With MACE-MPA-0 (machine-learned potential), we obtain for hexagonal Hf2CN [P6_3/mmc] a volume of 12 Å3/atom.
With rSCAN, we obtain for trigonal TaMo4CN4 [P3m1] (remark: doubtful: it includes the strain energy of another functional's geometry) a ΔHf of -0.6 eV atom⁻¹.
Calculations on cubic MgScCu4 [F-43m] with LDA yield a ΔHf of -0.2 eV atom⁻¹.
Calculations on orthorhombic La2Mn3CoGe4 [C222] with r²SCAN yield a N(E) within ~0.4 eV of EF of 0.475 states/eV per atom, a degree of spin polarisation around EF of -35.51 %, a highest phonon frequency at q = 0 for the cell used in the calculation of 248.5 cm⁻¹, a max. atomic spin moment ms of 4.006 μB and an enthalpy of mixing ΔH_mix from the I4/mmm end members LaMn2Ge2 and LaCo2Ge2 of 6.594 meV atom⁻¹.